First-principles data

With PBE+D3(BJ), we obtain for a nanosheet of gallium selenide (GaSe) (bilayer, one layer rotated by 180°, Se directly above Ga) an ionization energy of 5.49 eV.
Calculations on CuAu-ordered Ga0.5In0.5P with PW91 yield a calculated band gap of 0.71 eV. When Ga0.5In0.5P (alloy, F-43m) is measured, the band gap is 1.9 eV (298 K, direct, random alloy (disordered Ga/In)).
With PBEsol, we obtain for MgLa2O4 (I4/mmm) a volume of 13.3 Å³/atom.
Calculations on a nanosheet of tungsten disulfide (WS2) with LDA (remark: doubtful: it includes the strain energy of another functional's geometry) yield an energy of formation of -0.98 eV/atom.
With PET-OMat-S (machine-learned potential), we obtain for MnFeCoNi (Pmmm) ((2+2) SL) an energy of formation of 0.04 eV/atom.
Calculations on a nanosheet of Hf2N2IBr (bilayer, one layer rotated by 180°, I directly above N) with PBE+D3(BJ) yield a lattice constant a of 3.639 Å, a mean distance to the nearest neighbour of 2.415 Å, a height between the outermost atoms of 16.80 Å and a spacing of the two layers' centres of 10.07 Å.
With PBE+D3(BJ), we obtain for a nanosheet of ordered In0.5Ga0.5Te (two monolayers stacked with a 180° twist, tellurium over hollow sites) a binding energy of the two layers of 0.312 J/m².
With PBEsol, we obtain for rock-salt TiN (Fm-3m) a density of states within about 0.4 eV of the Fermi level of 0.399 states/eV per atom.
Calculations on fluorite-type cobalt disilicide (Fm-3m) with PBE yield a density of 4.965 g/cm³, a mean distance to the nearest neighbour of 2.321 Å, a lattice constant a of 5.360 Å and a mean distance from Co to its 8 nearest neighbours of 2.321 Å. In experiments on it, the density is 4.9 g/cm³ (cubic, 298 K) and a = 5.367 Å (CaF2 type (C1), X-ray diffraction).
With PET-OMat-S (machine-learned potential), we obtain for molybdenum mononitride (MoN) (P6_3/mmc) an energy of formation of -0.48 eV/atom. Measurements on MoN (phase not stated) find a formation enthalpy of -70 kJ/mol, or -0.363 eV/atom.
With GLLB-SC, we obtain for ZnSiS3 (Cc) a calculated band gap of 4.43 eV.
With PBE+D3, we obtain for a nanosheet of BiSbSeTe2 (remark: doubtful) an ionization energy of 5.79 eV.
Calculations on HfCrCN (P3m1) with PBEsol (remark: not the ground state) yield an energy of formation of -0.46 eV/atom.
Calculations on MgTlH3 (Pm-3m) with PBE yield a volume of 13.2 Å³/atom.
With PBE+D3(BJ), we obtain for a nanosheet of BiSbSe3 (2L, parallel orientation, Se eclipsing Se) (remark: doubtful) an electron affinity of 4.97 eV.
With MACE-MPA-0 (machine-learned potential), we obtain for Ba3SrSb2 (Immm) a shear modulus (Hill average) of 12.83 GPa, a Young's modulus (Hill average) of 32.50 GPa and a highest zone-centre vibration of the computed cell of 107.6 cm⁻¹.
With PET-OMat-S+D3(BJ) (machine-learned potential), we obtain for CdMgZn2S4 (P3m1) an energy of formation of -0.96 eV/atom.
Calculations on Ti2Mo2CN (Imm2) with AM05 yield a density of states within about 0.4 eV of the Fermi level of 0.722 states/eV per atom.
Calculations on ordered PbS0.5Se0.5 (Pmn2_1) with rVV10 yield a density of 7.538 g/cm³, a mean distance to the nearest neighbour of 3.020 Å, a lattice constant a of 4.340 Å, a lattice constant b of 12.30 Å, a lattice constant c of 4.338 Å and a mean distance from Pb to its 3 nearest neighbours of 3.046 Å.
With MACE-MPA-0+D3(BJ) (machine-learned potential), we obtain for CdZnSeS (P3m1) a volume of 23.8 Å³/atom.
With PBE, we obtain for HfTiCN (Pm) ((2+2) SL) a volume of 11.1 Å³/atom.
With r2SCAN+D3(BJ), we obtain for a nanosheet of InGaSeTe an energy of formation of -0.49 eV/atom.
Calculations on a nanosheet of platinum ditelluride (PtTe2) (bilayer, 180° twist, Te on top of Te) with LDA yield an electron affinity of 4.54 eV.
With PBE, we obtain for TiWAl2Co2 (Imm2) ((1+1) SL) an energy of formation of -0.31 eV/atom.
Calculations on CuCoNiGe2 (Pm) ((2+2) SL) with PBE yield a density of states within about 0.4 eV of the Fermi level of 0.580 states/eV per atom.
Calculations on In2NAs (P-4m2) with r2SCAN+D4 yield a calculated band gap of 0.00 eV.
With PBEsol, we obtain for Be2Fe2CoNiSi2 (P-4m2) ((1+1) SL) an energy of formation of -0.60 eV/atom.
Calculations on a sheet of MoSTe (two layers, turned 180°, Te over S) with r2SCAN+D3(BJ) yield a binding energy of the two layers of 0.302 J/m².
With PET-OMAD-S (machine-learned potential), we obtain for Hg2MgZnSe2Te2 (Pmm2) ((2+2) SL) an energy of formation of -0.44 eV/atom.
Calculations on ordered Hf0.5Zr0.5O2 (Pca2_1) ((2+2) SL) with PBEsol yield a volume of 11.1 Å³/atom.
Calculations on HfScV2Al4Sb4 (C222) (1 + 1 superlattice) with PBEsol yield a mean distance from Hf to its 10 nearest neighbours of 2.923 Å.
Calculations on SnGe3Te2Se2 (R3m) ((2+2) SL) with r2SCAN yield a hole mass (harmonic mean over directions) of 0.225 m_e.